PBEsol on r2SCAN geometries run on cubic ruthenium monosilicide (Pm3̄m), gallium diffusion by exchange with a vacancy, substitutional on the Ru site, paired with V_Ru (remark: the same calculation in r2SCAN missed its lab check; may not be converged with the cell's size) finished: activation energy of diffusion at a fixed vacancy concentration = 3.43 eV